Calculations on MgSe (R3m) (uniaxial strain ∥ [1-100]: +1%) with DFT (r2SCAN) yield a mean transverse normal strain of -0.338 %.

With DFT (r2SCAN), we obtain for NiRhCaSi2 (I-4m2) (uniaxial strain ∥ [110]: -1.2%) a mean transverse normal strain of 0.343 %.

Calculations on InTa3 (P4/mmm) (uniaxial strain ∥ [001]: +2.4%) with DFT (r2SCAN) yield a mean transverse normal strain of -0.720 %.

With DFT (r2SCAN), we obtain for alpha-B (R-3m) (uniaxial strain ∥ [11-20]: -0.75%) a mean transverse normal strain of 0.108 %.

Calculations on hexagonal WSi2 (uniaxial strain ∥ [1-100]: -1%) with DFT (r2SCAN) yield a mean transverse normal strain of 0.193 %.

With DFT (r2SCAN), we obtain for Z phase (CrNbN) (uniaxial strain ∥ [001]: -1%) a mean transverse normal strain of 0.171 %.

With DFT (r2SCAN), we obtain for Ag4Rh (I4/m) (uniaxial strain ∥ [001]: +2.4%) a mean transverse normal strain of -0.927 %.

Calculations on CrW2Se4Te2 (P3m1) (uniaxial strain ∥ [0001]: -1.2%) with r²SCAN+rVV10 (remark: not the ground state; doubtful) yield a mean transverse normal strain of 0.054 %.

Calculations on HgMoO4 (C2/c) (+0.8% uniaxial strain along [100]) with DFT (r2SCAN) yield a mean transverse normal strain of -0.489 %.

Calculations on Al2Zr (P6/mmm) (uniaxial strain ∥ [1-100]: -1.5%) with DFT (r2SCAN) yield a mean transverse normal strain of 0.405 %.

Calculations on MgAg2SnSe4 (P-42m) (+1.5% uniaxial strain along [001]) with DFT (r2SCAN) yield a mean transverse normal strain of -0.625 %.

Calculations on 2H delafossite AlAgO2 (uniaxial strain ∥ [0001]: +2%) with DFT (r2SCAN) yield a mean transverse normal strain of -0.290 %.

Calculations on ordered Sc0.5In0.5N (P-4m2) (uniaxial strain ∥ [001]: +1.5%) with DFT (r2SCAN) yield a mean transverse normal strain of -0.578 %.

Calculations on CdAs2 (I4122) (uniaxial strain ∥ [110]: -2.25%) with hybrid DFT (HSE06) yield a mean transverse normal strain of 0.421 %.

With DFT (r2SCAN), we obtain for hcp Ru (P63/mmc) (uniaxial strain ∥ [0001]: +3%) a mean transverse normal strain of -0.582 %.

Calculations on Al3PAs2 (P3m1) (+1% uniaxial strain along [1-100]) with DFT (r2SCAN) yield a mean transverse normal strain of -0.240 %.